Simulation summary

Within DFT (r2SCAN), Sr2Ni2SnGe3 (space group Cm) is found to have a DOS within ~0.4 eV of E_F of 0.464 states/eV per atom.
Tantalum replacing calcium in CaMgSn6 (space group P4/mmm) (1 out of 4) was studied in DFT-PBEsol, where its DOS within ~0.4 eV of E_F equals 0.473 states/eV per atom.
Within HISS, As4CaMg5(11-20) (space group P-3m1) (slab thickness = 4.3 Å) is found to have a CBM depth below vacuum of 3.02 eV.
Within HSE06+D3(BJ), Cd2NO7Sn4Zn2 (space group P1) (pair in the close arrangement) (remark: doubtful: it includes the strain energy of another functional's geometry) is found to have a defect pairing energy (negative when pairing is favourable) of 0.119 eV.
The (110) surface of PuIn (space group P4/mmm) (11.0 Å film) was studied in DFT-PBEsol, where its average nearest-neighbor distance equals 3.093 angstrom, its slab thickness between the outermost nuclei equals 8.867 angstrom and its minimum atomic pair distance r_min equals 3.049 angstrom.
Within hybrid DFT (HSE06), AlIn2Sb3 (space group Cmc2_1) is found to have a DOS within ~0.4 eV of E_F of 0.275 states/eV per atom.
CsMo3S3 (space group P6_3/m) was studied in hybrid DFT (HSE06) (remark: doubtful: the run may have ended in a false, metastable or unconverged electronic or spin state), where its calculated widest band gap in the vicinity of the Fermi level equals 0.256 eV and its calculated E_LUMO − E_HOMO equals 0.256 eV.
Within BLYP, As2BiPd12Sn (space group P2/m) (remark: doubtful: it includes the strain energy of another functional's geometry) is found to have a ΔE_f of -0.07 eV atom⁻¹.
Within DFT-PBEsol, Ti4In (space group Immm) is found to have a DOS within ~0.2 eV of E_F of 1.210 states/eV per atom, a polycrystalline shear modulus in the Voigt-Reuss-Hill approximation of 43.68 GPa, a Hill Young's modulus E_H of 116.3 GPa, a ν_H of 0.331, a polycrystalline longitudinal sound velocity of 5.465 km/s and a speed of sound (shear waves, polycrystal) of 2.744 km/s.
NiPdSb (space group F-43m) was studied in TM, where its DOS within ~0.2 eV of E_F equals 0.641 states/eV per atom and its average electron speed at the Fermi level equals 6.766 10⁵ m/s.
The (11-20) face of indium sulphide (In2S3) (space group R-3c) (slab thickness = 9.9 Å) was studied in hybrid DFT (HSE06), where its ionization potential equals 6.84 eV.
Within DFT (r2SCAN), AlNTi3 (space group Cmcm) is found to have a cell volume per atom of 13.8 Å3/atom.
A neutral tungsten vacancy (next to 6 Ta and 2 W) in Ta2W3 (space group R-3m) (35-atom cell, Ta-rich growth conditions) was studied in PET-OMat-S (machine-learned potential), where its formation energy E_f equals 3.28 eV.
F6KMn2Rb (space group I-42m) was studied in DFT (r2SCAN) (remark: not the ground state; doubtful: it includes the strain energy of another functional's geometry), where its KMnF3–RbMnF3 mixing energy (I4/mcm endmembers as reference) equals 1.896 meV per atom.
The (001) surface of NaCuF3 (space group Pnma) (10.7 Å film) was studied in PBEsol+U (remark: doubtful: the run may have ended in a false, metastable or unconverged electronic or spin state), where its net magnetization equals 0.00 μ_B/atom.
Within HISS, AlGa4Zn3 (space group R-3m) is found to have a cell volume per atom of 16.8 Å3/atom.